Simulation summary

CuAlSi2As4 (I-4) by r2SCAN meta-GGA → net magnetic moment μ 0.00 μ_B/atom
Sr3HfV2O9 (P-3m1), double counting: following, bands: r2scan, kelvin: 600 by r2SCAN+DMFT at 600 K → relative resistivity variation (assumed scattering rate 1/τ → 0.1/τ) 54 %
CdSnSe3 (C2221) by HSE06 hybrid DFT → computed electronic band gap 1.88 eV
BeZnSn2As4 (I-4) by r2SCAN meta-GGA → density ρ 5.35 g/cm³, energy relative to competing phases 5 meV per atom, cohesive energy Ec 3.14 eV atom⁻¹
YAsO3 (C2/c) by HSE06 hybrid DFT → computed Eg^dir 4.53 eV, computed SOC-corrected band gap 4.45 eV
V3Co2SiO (Fd-3m) by r2SCAN meta-GGA → formation energy from the elements -0.94 eV atom⁻¹
Mo2O3N (P21) by r2SCAN meta-GGA → bulk modulus B 265 GPa
CrSiS3 (C2/m), temperature: 300 by r2SCAN+rVV10 (remark: without scattering by spins) → max. principal κL (300 K, BTE, r2SCAN) 49.24 W/m·K, isotopically pure average lattice thermal conductivity at room temperature (r2SCAN, BTE) 33.57 W/m·K, lattice thermal conductivity along the a axis at room temperature from the Boltzmann transport equation with r2SCAN 49.24 W/m·K, b-axis lattice thermal conductivity at room temperature from the Boltzmann transport equation with r2SCAN 46.62 W/m·K, c-axis κ_lat at room temperature from first-principles Boltzmann transport (r²SCAN) 7.20 W/m·K
Y4GaSe3 (I4/mmm), spin-orbit: if heavy by phonons alone in r2SCAN, at 300 K → r2SCAN electron-phonon resistivity at room temperature, SOC-corrected where applicable 45.18 μΩ·cm, conduction-electron mean free path at room temperature calculated with r2SCAN plus any correction for spin-orbit interaction 7.7 nm
NaGaSnO4 (Pnma) by r2SCAN meta-GGA → bulk modulus B 138 GPa
Rb2NaCaBiSe (P4/nmm), (104) surface by r2SCAN+rVV10 → surface energy γ 0.40 J m⁻²
Ba3TeO6 (barium orthotellurate) (P21/c) by r2SCAN meta-GGA → net magnetic moment μ 0.00 μ_B/atom
CdSnI6 (R3) by r2SCAN+rVV10 → computed electronic band gap 1.16 eV
ZnAl3As3Se (Pmn21), (010) surface plane by r2SCAN meta-GGA → surface energy γ 0.45 J m⁻²
RbBa3O2 (Pmmn) by r2SCAN meta-GGA → frequency of the softest optical mode at the Brillouin-zone center 13 cm^-1, highest zone-centre vibrational wavenumber excluding the longitudinal-optical (LO) shift 375 cm^-1
VMnCo4Ge2 (I41/amd) by r2SCAN meta-GGA → modulus of rigidity (G) 101 GPa, Young's modulus 261 GPa